WMoTe$_4$ [Cm, No. 8], temperature: 300
functional: r²SCAN+rVV10
r2SCAN Boltzmann-transport lattice thermal conductivity κ$_l$ along the best-conducting direction at 300 K: 17.85 W/mK
lattice contribution to the thermal conductivity at 300 K (directional average, single isotope per element, r2SCAN + BTE): 11.94 W/mK
fractional four-phonon contribution to the inverse lifetime of heat-carrying phonons at 300 K from Boltzmann transport theory at the r2SCAN level: 2.9 %
κ-weighted median phonon MFP (r2SCAN, BTE, 300 K): 180.0 nm
κ$_{lat}$ along the a axis at 300 K from the phonon Boltzmann equation in r2SCAN: 17.85 W/mK
κ$_L$ along b at 300 K (r2SCAN, phonon BTE): 15.24 W/mK

MgCdS2 [P3m1], temperature: 300
functional: r²SCAN+rVV10
r2SCAN Boltzmann-transport lattice thermal conductivity κ$_l$ along the best-conducting direction at 300 K: 9.90 W/mK
lattice contribution to the thermal conductivity at 300 K (directional average, single isotope per element, r2SCAN + BTE): 7.94 W/mK
fractional four-phonon contribution to the inverse lifetime of heat-carrying phonons at 300 K from Boltzmann transport theory at the r2SCAN level: 16.4 %
κ-weighted median phonon MFP (r2SCAN, BTE, 300 K): 32.7 nm
κ$_{lat}$ along the a axis at 300 K from the phonon Boltzmann equation in r2SCAN: 9.90 W/mK
κ$_L$ along b at 300 K (r2SCAN, phonon BTE): 9.90 W/mK

YSc2Au3Sb4 [I-42d], temperature: 300
functional: r²SCAN+rVV10
r2SCAN Boltzmann-transport lattice thermal conductivity κ$_l$ along the best-conducting direction at 300 K: 1.05 W/mK
lattice contribution to the thermal conductivity at 300 K (directional average, single isotope per element, r2SCAN + BTE): 1.03 W/mK
fractional four-phonon contribution to the inverse lifetime of heat-carrying phonons at 300 K from Boltzmann transport theory at the r2SCAN level: 11.0 %
κ-weighted median phonon MFP (r2SCAN, BTE, 300 K): 44.7 nm
κ$_{lat}$ along the a axis at 300 K from the phonon Boltzmann equation in r2SCAN: 1.05 W/mK
κ$_L$ along b at 300 K (r2SCAN, phonon BTE): 1.05 W/mK

CuBe$_2$AlTe$_4$ [I$\bar{4}$, No. 82], temperature: 300
functional: r²SCAN+rVV10
r2SCAN Boltzmann-transport lattice thermal conductivity κ$_l$ along the best-conducting direction at 300 K: 20.12 W/mK
lattice contribution to the thermal conductivity at 300 K (directional average, single isotope per element, r2SCAN + BTE): 20.60 W/mK
fractional four-phonon contribution to the inverse lifetime of heat-carrying phonons at 300 K from Boltzmann transport theory at the r2SCAN level: 9.9 %
κ-weighted median phonon MFP (r2SCAN, BTE, 300 K): 227.2 nm
κ$_{lat}$ along the a axis at 300 K from the phonon Boltzmann equation in r2SCAN: 20.12 W/mK
κ$_L$ along b at 300 K (r2SCAN, phonon BTE): 20.12 W/mK

CuCdPtTiO$_6$ [P222$_1$, No. 17], temperature: 300
functional: r²SCAN+rVV10
remark: without scattering by spins
r2SCAN Boltzmann-transport lattice thermal conductivity κ$_l$ along the best-conducting direction at 300 K: 8.24 W/mK
lattice contribution to the thermal conductivity at 300 K (directional average, single isotope per element, r2SCAN + BTE): 6.19 W/mK
κ$_{lat}$ along the a axis at 300 K from the phonon Boltzmann equation in r2SCAN: 8.24 W/mK
κ$_L$ along b at 300 K (r2SCAN, phonon BTE): 4.04 W/mK
lattice thermal conductivity along the c axis at 300 K (BTE, r2SCAN): 6.12 W/mK

2H-SiC [P63mc], temperature: 300
functional: r²SCAN
r2SCAN Boltzmann-transport lattice thermal conductivity κ$_l$ along the best-conducting direction at 300 K: 494.53 W/mK
lattice contribution to the thermal conductivity at 300 K (directional average, single isotope per element, r2SCAN + BTE): 531.35 W/mK
fractional four-phonon contribution to the inverse lifetime of heat-carrying phonons at 300 K from Boltzmann transport theory at the r2SCAN level: 1.2 %
κ-weighted median phonon MFP (r2SCAN, BTE, 300 K): 906.1 nm
κ$_{lat}$ along the a axis at 300 K from the phonon Boltzmann equation in r2SCAN: 494.53 W/mK
κ$_L$ along b at 300 K (r2SCAN, phonon BTE): 494.53 W/mK
experiment: SiC (6H, P63mc): thermal conductivity = 4.9 W/(cm K), or 490 W/(m K) (in the basal plane, 298 K)

Na$_3$HTe [Pnma, No. 62]
functional: r²SCAN
r2SCAN Boltzmann-transport lattice thermal conductivity κ$_l$ along the best-conducting direction at 300 K: 1.04 W/mK

GaAlP2 [R3m], temperature: 300
functional: r²SCAN
r2SCAN Boltzmann-transport lattice thermal conductivity κ$_l$ along the best-conducting direction at 300 K: 60.06 W/mK
lattice contribution to the thermal conductivity at 300 K (directional average, single isotope per element, r2SCAN + BTE): 56.70 W/mK
fractional four-phonon contribution to the inverse lifetime of heat-carrying phonons at 300 K from Boltzmann transport theory at the r2SCAN level: 6.0 %
κ-weighted median phonon MFP (r2SCAN, BTE, 300 K): 379.0 nm
κ$_{lat}$ along the a axis at 300 K from the phonon Boltzmann equation in r2SCAN: 60.06 W/mK
κ$_L$ along b at 300 K (r2SCAN, phonon BTE): 60.06 W/mK